First-principles data

Formula & Symmetry & Method & Result \\
\hline
Ba2La2O5 & Pnma & r2SCAN meta-GGA & conduction-band effective mass along a 0.58 mₑ; m$_{e}$*[001] 0.59 mₑ; conduction-band effective mass along b 0.66 mₑ \\
orthorhombic Bi$_{2}$InNbO$_{7}$ & Imma, #74 & r2SCAN meta-GGA & m$_{e}$*[001] 0.43 mₑ; conduction-band effective mass along b 0.90 mₑ; conduction-band effective mass along a 0.95 mₑ \\
orthorhombic Sr$_{2}$GeO$_{4}$ & Ama2, #40 & r2SCAN meta-GGA & conduction-band effective mass along b 0.40 mₑ; m$_{e}$*[001] 0.42 mₑ; conduction-band effective mass along a 0.44 mₑ \\
K2HfH6 & P-62m & r2SCAN meta-GGA & conduction-band effective mass parallel to the ab plane 3.0 mₑ; m$_{e}$*[001] 1.2 mₑ \\
triclinic C$_{17}$H$_{16}$N$_{2}$O$_{4}$ & P$\bar{1}$, #2 & r²SCAN+rVV10 & electron m* at 4° relative to the a axis 2.4 mₑ; electron effective mass at 6° from the normal to the ac plane 20 mₑ \\
monoclinic SrZnPoO$_{5}$ & C2/c, #15 & r2SCAN meta-GGA & electron effective mass at 2° from the normal to the bc plane 0.34 mₑ; conduction-band effective mass along b 0.36 mₑ; m$_{e}$* at 2° from c 0.47 mₑ \\
orthorhombic RbScP$_{2}$S$_{6}$ & Fdd2, #43 & r²SCAN+rVV10 & conduction-band effective mass along a 2.9 mₑ; conduction-band effective mass along b 4.2 mₑ; m$_{e}$*[001] 7.7 mₑ \\
orthorhombic Na$_{2}$ZnSe$_{2}$ & Ibam, #72 & r2SCAN meta-GGA & m$_{e}$*[001] 0.21 mₑ; conduction-band effective mass along a 0.22 mₑ; conduction-band effective mass along b 0.23 mₑ \\